Formula & Symmetry & Functional & Net moment [μB per atom] \\
\hline
PtSn3O5 & No. 7 & r2SCAN+rVV10 & 0.0 \\